We ran MACE-MPA-0 (machine-learned potential) on MgLu2TiO6 (#148) and found that its Hill shear modulus is 71.33 GPa, its aggregate Young's modulus Y (VRH) is 180.0 GPa, its elastic stiffness constant C11 is 273.6 GPa, its elastic stiffness constant C12 is 119.7 GPa, its elastic stiffness constant C13 is 53.47 GPa and its elastic stiffness constant C33 is 179.3 GPa.
When Li2NiCu9 (#164) is calculated with DFT-HSE06, the bulk modulus B is 102 GPa.
We ran HSEsol on Ba2AlNbO6 (barium aluminum niobate) (#123) and found that its calculated maximum gap around the Fermi energy is 1.576 eV and its calculated energy gap between occupied and unoccupied states is 1.576 eV.
We ran MACE-MPA-0 (machine-learned potential) on Mg3HgSe2Te2 (#38) and found that its Hill shear modulus is 14.81 GPa, its aggregate Young's modulus Y (VRH) is 39.39 GPa, its ν_VRH is 0.330, its polycrystalline longitudinal sound velocity is 3.587 km s⁻¹, its transverse sound velocity v_t of the polycrystalline aggregate is 1.808 km s⁻¹ and its θ_D^el is 191.2 K.
We ran AM05 on the neutral point defect Mg_Sr (8-fold site) in Sr4Mg3Al (#123) (relative to the pure elements, supercell of 32 atoms) (remark: doubtful: it includes the strain energy of another functional's geometry) and found that its energy of formation is 0.76 eV.
When a (010) slab of Cu2SiS3 (#43) (11.0 Å thick film) is calculated with DFT (LDA), the E_vac − E_VBM is 5.33 eV.
When Ta2W3Mo2 (R-3m) is calculated with PET-OMat-S (machine-learned potential) (remark: without LO-TO splitting), the highest phonon wavenumber at q = 0 (without LO–TO splitting) is 238 1/cm.
We ran DFT-r2SCAN on the point defect P_N (site 1 of 4) in TiNbW4N6 (#25) (1 in every 12 substituted) and found that its substitution energy E_sub is 2.21 eV.
We ran DFT-r2SCAN on MgCdCu3Si (#186) and found that its calculated band gap is 0.00 eV.
We ran DFT-HSE06 on a (11-20) film of PdSe2 (palladium diselenide) (thickness ~8 Å, Sn replacing the outermost Pd atoms) and found that its average DOS within approximately ±0.2 eV of the Fermi level is 0.156 states/eV per atom.
We ran PET-OMAD-S (machine-learned potential) on Mg6Rh2Pd (P-3m1) and found that its mean atomic volume is 16.6 Å³/atom.
When the point defect Mo_Ca in Ca2SnO4 (dicalcium stannate) (#55) (1 in every 8 substituted) is calculated with r²SCAN+D3(BJ)-ATM, the substitution energy E_sub is 6.38 eV.
We ran v2-sregTM on La2PdAs (#63) and found that its calculated band gap is 0.00 eV.
When LiCd2GaTe4 (#121) is calculated with DFT-HSE06, the calculated band gap is 2.07 eV.
We ran DFT-HSE06 on ScIn3AlN5 (#44) and found that its calculated smallest valence-to-conduction band gap at the same k-point is 1.585 eV.
We ran DFT-PBEsol on the point defect Sb_S (site 1 of 2) in UScS3 (#63) (8.33% Sb-doped) and found that its average DOS within approximately ±0.4 eV of the Fermi level is 1.297 states/eV per atom, its spin polarization P close to the Fermi level is 78.75 %, its total magnetization of the cell is 9.302 μB and its maximum site-projected spin moment is 1.960 μB.